Calculated properties

PRuSb (#31) by mTASK => calculated smallest direct gap 1.081 eV
BaMn4O7 (#176) by HSE06 (remark: not the ground state) => net magnetic moment 1.33 μB/atom
AlGeMn2Rh2Ti2 (#115) by r2SCAN => density of states within about 0.2 eV of the Fermi level 0.655 states/eV per atom, spin polarisation near the Fermi level -89.13 %, largest spin moment on one atom 0.747 μB
As2In3Sb (#164), +1.2% [0001] uniaxial strain by MS-B86bl => density of states within about 0.2 eV of the Fermi level 0.473 states/eV per atom
tetragonal pentatungsten trisilicide, 6 GPa by r²SCAN+SOC => calculated band gap 0.00 eV; vs measured: W5Si3 (I4/mcm) at ambient pressure: band gap 0 eV (a metal, no gap)
Mo3Pt5 (#25), +3.6% [100] uniaxial strain by MEAM (force field) => volume 15.0 Å³/atom
C2HfTa3 (#12) by SCAN (remark: doubtful: it includes the strain energy of another functional's geometry) => formation energy -0.64 eV/atom
ferroelectric lithium metatantalate, applied [0001]–[11-20] shear of +1.12% by PBEsol => mean electron effective mass 0.92 m_e
GdPdSn (#189), keeping the GdPdAl lattice by r2SCAN => bulk modulus 148 GPa
In2GaBAs4 (I-42m) by PET-OMAD-S (machine-learned potential) => elastic constant C44 44.27 GPa, Poisson's ratio (Hill average) 0.285, Vickers hardness (empirical estimate) 5.131 GPa, longitudinal speed of sound in a polycrystal 4.492 km/s, transverse speed of sound in a polycrystal 2.463 km/s, elastic Debye temperature 289.2 K
BrLaO2Sr (#107) by HSE06 => calculated smallest direct gap 4.515 eV
AgZnNbO4 (I-4), -0.75% biaxial strain in the (001) plane by PBEsol => energy relative to the unstrained cell 0.237 meV/atom, mean in-plane stress, positive in tension -0.249 GPa
C2V2Zr (#71) by PET-MAD-S 1.6 (machine-learned potential) => bulk modulus 177 GPa
Cr2Ge2Sc (#139), -1.5% (001) biaxial strain, out-of-plane dimension fixed by PBEsol+DMFT => largest lasting moment of a d shell in the paramagnet 2.176 μB, largest instantaneous moment of a d shell 2.880 μB
rhombohedral boron monosulfide by LDA => volume 13.0 Å³/atom
CoFe10Pd (#12) by r²SCAN+rVV10 => density of states within about 0.4 eV of the Fermi level 0.534 states/eV per atom, spin polarisation near the Fermi level -51.75 %, largest spin moment on one atom 3.020 μB